According to r2SCAN+rVV10, the etch step (*Ge)GeF3 + H2O(g) → *GeH + GeF3(OH)(g) (H2O breaking the last Ge-Ge back bond; once the site has reacted with 2 F2) on F-terminated Ge(100)-(2×1) (one F per dimer atom) (1.28 nm² cell) (remark: its k-points omit Γ, so the gap may be too wide; may include the relief of strain in an etched pit; other bonds change too) has a theoretical electronic band gap of the thin slab model at the end of the step, including surface states, with any evolved gas removed of 1.46 eV. According to DFT-HSE06, a Rh-for-Hf substitution in ordered Hf0.5Zr0.5O2 (Pc, #7) (net spin 1 μB at charge -4 and 0 μB at charge -5, in a metastable form at charge -4) (remark: it has rearranged away from the named sites; one charge is never the lowest (negative U); such barriers missed their lab check, and real ones can be far lower) has a height of the crossing point above the initial-state minimum in the configuration coordinate diagram, electron capture at q = -4 of 0.01 eV and a Marcus-theory energy barrier to electron capture, initial charge -4 of 0.01 eV. According to rev-vdW-DF2, atomic nitrogen adsorbed on iridium (211) with CHC preadsorbed at 3.7 per nm² (1.09 nm² cell) (remark: this method missed its lab check on clean surfaces; the search may have missed a lower arrangement of the layer) has an E_form using NH3 gas and H2 gas as references of 0.92 eV and a shift in adsorption energy vs. the clean surface (positive if weaker) of 0.72 eV. According to HSE06 on r2SCAN geometries, an In atom (neighbours O at 2.14, 2.16, 2.25 and 2.27 Å; nearest metal Ga at 3.06 Å; 2.02 Å from the defect) with the most spin in its sphere at an O vacancy with one H 3.7 Å away (charge 0; as H on metal; the missing O was bonded to 2 In and 1 Ga; the metals nearest to the vacant site are In at 2.0 Å, Zn at 2.2 Å, Zn at 2.6 Å, Zn at 2.7 Å and Ga at 2.9 Å) in a-InGaZnO4 obtained at a quenching rate of 270 K ps⁻¹ (remark: a learned potential made the glass; it may ionize in a larger cell) has a site-projected s spin magnetisation (PAW sphere) of 0.218 electrons, a p-projected spin density integrated over the atomic PAW sphere of 0.065 electrons and a d-orbital spin population in the atom's PAW sphere of 0.004 electrons. At the r2SCAN on r2SCAN+rVV10 geometries level, the reaction La-O + NH3 → La-NH2 + H-O of one molecule with one La-O bond in La2Si2O7 in non-crystalline form (at one 2.68 Å bond picked as typical, with the attacked La bonded to 7 O, and the leaving O to 1 Si and 3 La at angles of 88°, 102° and 105° to the bond) (remark: barely checked against measurements; a learned potential made the glass; other bonds change too; probably about 0.2 eV too low, to judge by coupled cluster on molecules; the search is unsure in glasses with a metal; a higher saddle may lie on the way) shows an activation energy relative to the molecule's lowest-energy state next to the bond of 0.84 eV. At the harmonic transition-state theory on RPBE//rev-vdW-DF2 level, the reaction Co(tmeda)Cl2* → CoCl2* + tmeda* on Si-terminated CoSi2(111) precovered with 2.7 N(CH3)2 per nm² (1.49 nm² cell, tmeda: tetramethylethylenediamine) (remark: DFT didn't follow the whole path; may be too fast, as any rise to the separated fragments isn't counted; further bonds break past the saddle) shows a log10(reaction probability per collision from the gas) at 300 °C, site blocking by the layer ignored of -15.9. At the HSE06 (partly with r2SCAN force constants) + T-matrix and Boltzmann transport level, La on C's site in 4H-SiC (P63mc) (4H polytype, hexagonal (h) C site, charge +3, La relaxed off the site, no free-carrier scattering, 1e20 defects/cm³) (remark: the same calculation in r2SCAN missed its lab check on dopants that give free carriers; from a small supercell, whose images affect the defect strongly) shows an average inverse relaxation time for phonon-defect scattering at 2 THz (mass term only) of 2.0 ns⁻¹, an average inverse relaxation time for phonon-defect scattering at 3 THz (mass term only) of 18 ns⁻¹, an average inverse relaxation time for phonon-defect scattering at 4 THz (mass term only) of 170 ns⁻¹, an average inverse relaxation time for phonon-defect scattering at 6 THz (mass term only) of 220 ns⁻¹, an average inverse relaxation time for phonon-defect scattering at 8 THz (mass term only) of 73 ns⁻¹ and an average inverse relaxation time for phonon-defect scattering at 12 THz (mass term only) of 77 ns⁻¹. According to HSE06 on r2SCAN geometries, an O atom (bonded to 1 In and 3 Zn; 2.99 Å from the defect) at an O vacancy holding two H (charge +2; as one H on metal and a hydroxyl; the missing O was bonded to 2 In and 2 Zn; nearest metals Zn at 1.9 Å, In at 2.4 Å, Zn at 2.7 Å, In at 2.7 Å and Zn at 3.1 Å) in amorphous indium-zinc oxide (1:2 In:Zn) (remark: such values missed their lab check; a learned potential made the glass) has a C_Q(¹⁷O) of -3.97 MHz.